Simulation summary

orthorhombic CaNi6Zn6 (Immm) | DFT (r2SCAN) | optical reflectivity R at 450 nm: 50 % | optical reflectivity R at 550 nm: 59 % | optical reflectivity R at 633 nm: 64 % | optical reflectivity R at 650 nm: 66 %